When monoclinic LaY$_2$ZrN$_4$ (P2/m, No. 10) is calculated with r²SCAN, the interband ε$_2$ at 3 eV is 4.4 and the interband ε$_2$ at 5 eV is 4.7.
We ran r²SCAN on Zr2RhGe2 (P4/mbm) and found that its volume-normalised absorption cross-section of a small spherical particle in water over 400–700 nm is 11 μm²/μm³ and its volume-normalised absorption cross-section of a small spherical particle in water over 700–1350 nm is 4.0 μm²/μm³.
When trigonal TiVI$_6$ (P$\bar{3}$1m, No. 162) is calculated with r2SCAN+U+rVV10, the average Bader charge of Ti is 1.74 e, the average Bader charge of V is 1.24 e and the average Bader charge of I is -0.50 e.
We ran r²SCAN on tetragonal CoRhIr$_2$ (I4/mmm, No. 139) and found that its electric field gradient V$_{zz}$ at Co is 4.34 ×10²¹ V/m², its electric field gradient asymmetry η at the cobalt nucleus is 0.00, its Co quadrupolar coupling constant C$_Q$ (absolute value) is 44.1 MHz, its highest-frequency Co NQR line is 9.44 MHz, its electric field gradient V$_{zz}$ at Rh is -1.14 ×10²¹ V/m² and its electric field gradient asymmetry η at the rhodium nucleus is 0.00.